Calculated properties

* CaBiO₃ (space group #146): r2SCAN electron mass (in the ab plane) 0.69 m_e, electron mass (along c) 0.71 m_e
* PbLuCuS₃ (space group #63): r2SCAN electron mass (along a) 0.42 m_e, electron mass (along b) 0.63 m_e, electron mass (along c) 0.89 m_e
* CsTb2Ag3Te5 (space group Cmcm): r2SCAN+rVV10 electron mass (along a) 0.24 m_e, electron mass (along c) 1.5 m_e, electron mass (along b) 1.9 m_e
* C₁₄H₁₈N₆ (space group #2): r2SCAN+rVV10 electron mass (at 11° from [1−11]) 1.6 m_e, electron mass (at 15° from [10−1]) 6.1 m_e, electron mass (at 22° from [111]) 11 m_e
* CsRb₂HgH₅ (space group #140): r2SCAN electron mass (in the ab plane) 0.68 m_e, electron mass (along c) 0.51 m_e
* Tl₆SBr₄ (space group #128): r2SCAN+rVV10 electron mass (in the ab plane) 0.42 m_e, electron mass (along c) 0.28 m_e
* Ba4PtRe2O12 (space group C2/m): r2SCAN electron mass (along b) 0.98 m_e, electron mass (at 6° from c) 1.4 m_e, electron mass (at 6° from the normal to the bc plane) 3.4 m_e
* TlSrF5 (space group C2/c): r2SCAN electron mass (at 21° from [101]) 0.54 m_e, electron mass (at 7° from [10−1]) 0.62 m_e, electron mass (along b) 0.72 m_e
* Na₂Ga₂SeS₂ (space group #12): r2SCAN electron mass (at 5° from the normal to the bc plane) 0.27 m_e, electron mass (along b) 0.28 m_e, electron mass (at 5° from c) 0.55 m_e
* Fr₄CoO₄ (space group #12): r2SCAN+U+rVV10 electron mass (along b) 31 m_e, electron mass (at 3° from c) 34 m_e
* Gd2W4O15 (space group P21/c): r2SCAN electron mass (normal to the ab plane) 5.7 m_e, electron mass (along b) 7.9 m_e, electron mass (along a) 18 m_e
* Ba₂Mg(BO₃)₂ (space group #166): r2SCAN electron mass (in the ab plane) 1.4 m_e, electron mass (along c) 0.63 m_e
* Ba₂LaUS₆ (space group #14): r2SCAN+rVV10 electron mass (at 20° from the normal to the bc plane) 4.7 m_e, electron mass (along b) 6.0 m_e
* Rb₂LiBaBr₅ (space group #36): r2SCAN+rVV10 electron mass (along a) 0.52 m_e, electron mass (along c) 0.86 m_e, electron mass (along b) 21 m_e
* AcGaTiO₅ (space group #15): r2SCAN electron mass (at 3° from c) 0.81 m_e, electron mass (at 3° from the normal to the bc plane) 2.9 m_e, electron mass (along b) 3.4 m_e
* Y₂SnSe₄ (space group #63): r2SCAN+rVV10 electron mass (along a) 0.30 m_e, electron mass (along b) 0.61 m_e, electron mass (along c) 9.8 m_e
* Sr₂CmOsO₆ (space group #14): r2SCAN electron mass (along b) 0.49 m_e, electron mass (at 7° from a) 0.57 m_e, electron mass (at 7° from the normal to the ab plane) 1.0 m_e
* CsEu₂Cl₅ (space group #140): r2SCAN+rVV10 electron mass (in the ab plane) 0.70 m_e, electron mass (along c) 9.1 m_e
* Mn2TiSnO6 (space group R3): r2SCAN+U electron mass (in the ab plane) 1.6 m_e, electron mass (along c) 1.6 m_e
* Tl₂PbUSe₄ (space group #10): r2SCAN+rVV10 electron mass (at 3° from [10−1]) 0.73 m_e, electron mass (along b) 2.5 m_e, electron mass (along [101]) 9.8 m_e
* Fe2NbBr8 (space group C2/m): r2SCAN+U+rVV10 electron mass (along c) 1.9 m_e, electron mass (along b) 5.0 m_e
* Cd₃BeTe₄ (space group #121): r2SCAN+rVV10 electron mass (in the ab plane) 0.13 m_e, electron mass (along c) 0.15 m_e
* ZnGeO₃ (zinc metagermanate) (space group #51): r2SCAN electron mass (along b) 0.27 m_e, electron mass (along c) 0.36 m_e, electron mass (along a) 0.36 m_e
* Ba₃NiRuSbO₉ (space group #164): r2SCAN+U electron mass (in the ab plane) 15 m_e
* GdSeCl (space group #59): r2SCAN+rVV10 electron mass (along a) 4.4 m_e, electron mass (along b) 4.5 m_e, electron mass (along c) 25 m_e
* KVOCl₄ (space group #5): r2SCAN+rVV10 electron mass (at 3° from c) 1.9 m_e, electron mass (along b) 22 m_e, electron mass (at 3° from the normal to the bc plane) 28 m_e
* PbPtPuO₆ (space group #163): r2SCAN electron mass (in the ab plane) 7.8 m_e
* Ba8SrCa3W4O24 (space group P-1): r2SCAN electron mass (at 18° from [01−1]) 0.70 m_e, electron mass (at 28° from the normal to the bc plane) 1.1 m_e, electron mass (at 17° from [111]) 1.1 m_e
* Ba₅CrN₅ (space group #12): r2SCAN+rVV10 electron mass (at 31° from the normal to the ab plane) 1.1 m_e, electron mass (at 31° from a) 1.6 m_e, electron mass (along b) 2.1 m_e
* C₁₅H₁₀BBrF₂N₂ (space group #2): r2SCAN+rVV10 electron mass (along b) 1.5 m_e, electron mass (at 12° from [101]) 17 m_e, electron mass (at 25° from [10−1]) 38 m_e
* BaCdF₄ (space group #36): r2SCAN electron mass (along c) 0.57 m_e, electron mass (along a) 0.57 m_e, electron mass (along b) 0.67 m_e
* KCoCl₃ (space group #194): r2SCAN+U electron mass (in the ab plane) 29 m_e